Calculated properties

| crystal | system | theory | remark | electronic energy of reaction [eV] | Gibbs free energy of reaction at 200 °C and 1 bar partial pressure of each gas [eV] | Gibbs free energy of reaction at 300 °C and 1 bar partial pressure of each gas [eV] | Gibbs free energy of reaction at 400 °C and 1 bar partial pressure of each gas [eV] |
|---|---|---|---|---|---|---|---|
| overall reaction Mo(CH₂CHCHCH₂)₃(g) + 12 O₂(g) → Mo(s) + 12 CO₂(g) + 9 H₂(g) | - | optB88-vdW//rev-vdW-DF2 | this method missed its lab check, putting depositions too far uphill | -48.56 | -54.22 | -55.14 | -56.09 |
| reaction Ru(C6H6)(tmm)(g) + H2(g) → Ru(s) + C6H6(g) + 2 C2H4(g) | tmm: trimethylenemethane | RPBE//rev-vdW-DF2 | this method missed its lab check, putting depositions too far uphill | -1.54 | -2.40 | -2.59 | -2.78 |
| reaction Rh(s) + RhF6(g) → 2 RhF3(s) | - | r²SCAN+rVV10//rev-vdW-DF2 | this method missed its lab check, putting depositions too far uphill | -5.12 | -3.97 | -3.75 | -3.53 |
| reaction Ti(C6H6)2(g) + 3 Al(CH3)3(g) → Al3Ti(s) + 7/2 C6H6(g) + 9 H2(g) | - | optB88-vdW//rev-vdW-DF2 | this method missed its lab check, putting depositions too far uphill | 2.38 | -2.47 | -3.21 | -3.97 |
| reaction Ir(C2H4)2(acac)(g) + 47/2 O3(g) → Ir(s) + 9 CO2(g) + 47/2 O2(g) + 15/2 H2O(g) | acac: acetylacetonate | rev-vdW-DF2 | this method missed its lab check, putting depositions too far uphill | -80.51 | -90.79 | -93.01 | -95.17 |
| reaction 3 Mo(CO)6(g) + 1/3 Si3H8(g) → Mo3Si(s) + 18 CO(g) + 4/3 H2(g) | - | rev-vdW-DF2 | this method missed its lab check, putting depositions too far uphill | 13.74 | 2.00 | -0.23 | -2.42 |
| reaction 12 Al3Ti(s) + [Al(N(CH3)2)3]2(g) → 6 AlN(s) + 12 TiC(s) + 32 Al(s) + 18 H2(g) | - | r²SCAN+rVV10//rev-vdW-DF2 | this method missed its lab check, putting depositions too far uphill | -12.94 | -26.78 | -28.79 | -30.83 |
| reaction 2 TaBr5(g) + 11 Al(CH3)3(g) → Ta2Al(s) + 10 Al(CH3)2Br(g) + 13 CH3(g) | - | r²SCAN+rVV10//rev-vdW-DF2 | this method missed its lab check, putting depositions too far uphill | 16.15 | 8.24 | 6.81 | 5.40 |
| reaction Cu(P(CH3)3)(acac)(g) + 3 AlH3(N(CH3)3)(g) → CuAl2(s) + AlH2(acac)(g) + 3 N(CH3)3(g) + P(CH3)3(g) + 7/2 H2(g) | acac: acetylacetonate | r²SCAN+rVV10//rev-vdW-DF2 | this method missed its lab check, putting depositions too far uphill | -1.85 | -4.68 | -5.22 | -5.76 |
| reaction Rh(acac)3(g) + 6 chd(g) → Rh(s) + 11/2 C6H6(g) + 6 CH3C(CH2)OH(g) | acac: acetylacetonate, chd: 1,3-cyclohexadiene | rev-vdW-DF2 | this method missed its lab check, putting depositions too far uphill | -0.96 | -4.69 | -5.42 | -6.15 |
| Mo(PF₃)₆(g) + 2 SiCl₄(g) + 4 H₂(g) → MoSi₂(s) + 6 PF₃(g) + 8 HCl(g) | - | rev-vdW-DF2 | this method missed its lab check, putting depositions too far uphill | 7.56 | 1.62 | 0.47 | -0.66 |
| reaction Ni(CH2CHCH2)Cp(g) + 3 AlH3(N(CH3)3)(g) → NiAl3(s) + 3/2 CpH(g) + 3 N(CH3)3(g) + 4 H2(g) + 1/2 CH4(g) | - | RPBE//rev-vdW-DF2 | this method missed its lab check, putting depositions too far uphill | -3.08 | -6.07 | -6.66 | -7.25 |
| reaction 4 Al(C2H5)3(g) + 2 Ti(CH3)Cl3(g) → TiAl2(s) + 2 Al(C2H5)2Cl(g) + TiCl4(g) + 9 C2H2(g) + 14 H2(g) | - | optB88-vdW//rev-vdW-DF2 | this method missed its lab check, putting depositions too far uphill | 26.03 | 10.69 | 8.16 | 5.61 |
| reaction 2 Rh(acac)3(g) + 9 Al(N(CH3)2)3(g) + 15/2 H2(g) → Rh2Al9(s) + 6 CH3CHCH2(g) + 27 CH3NCH2(g) + 6 C2H4(g) + 12 H2O(g) | acac: acetylacetonate | optB88-vdW//rev-vdW-DF2 | this method missed its lab check, putting depositions too far uphill | 33.34 | 4.46 | -1.14 | -6.67 |
| reaction Ru(EtCp)2(g) + AlH3(N(CH3)3)(g) → RuAl(s) + 2 cyclo[C(CHCH3)CHCHCHCH](g) + N(CH3)3(g) + 5/2 H2(g) | - | rev-vdW-DF2 | this method missed its lab check, putting depositions too far uphill | 1.20 | -1.62 | -2.13 | -2.65 |
| reaction 1/3 IrAl(s) + Al(CH3)2Cl(g) → 1/3 AlCl3(s) + 1/3 IrAl3(s) + 1/2 C(s) + 3/2 CH4(g) | - | optB88-vdW//rev-vdW-DF2 | this method missed its lab check, putting depositions too far uphill | -1.29 | -1.14 | -1.12 | -1.09 |